Calculated properties

1. AlCu [P21/m]: r2SCAN unit-cell parameter a 2.808 angstrom, lattice parameter b 4.006 angstrom, lattice constant c 4.894 angstrom, mass density 5.655 g/cm³, average nearest-neighbor distance 2.478 angstrom, β (conventional cell) 105.0 °; vs measured: AlCu (body-centered orthorhombic): density 5.13 g/cm³
2. TiNb2Mo5 [I4/mmm], Ta substituting for Ti, 1 in 4: SevenNet-l3i5 (machine-learned potential) energy of substitution 0.24 eV
3. TaCoBaO5 (010) [C2/c], 9.5 Å thick: HSE06 surface energy per unit area 1.52 J/m²
4. SnIn (001) [Pmmn], 13.4 Å thick: LDA electronic density of states near the Fermi level (within about 0.2 eV) 0.413 states/eV per atom
5. Mn2PbCl6 (11-20) [P-31m], 12.9 Å thick: EV93 total magnetic moment per atom 1.11 μB per atom
6. Nb5Te4 (110) [I4/m], 21.8 Å thick: r2SCAN electronic density of states near the Fermi level (within about 0.2 eV) 0.555 states/eV per atom
7. Al7Cu [Fm-3m], neutral Cu_Al (next to 10 Al and 2 Cu), 64-atom supercell: r2SCAN mean outward NN displacement Δr around the defect -0.035 angstrom, maximum host-atom displacement 0.062 angstrom
8. Ca2Ag, (10-10) film, about 7 Å thick, with Mg for the outermost Ca: PBEsol average nearest-neighbor distance 2.992 angstrom, thickness between the outermost atoms 4.678 angstrom, nearest-neighbour separation between a substitutional atom and the host film 2.864 angstrom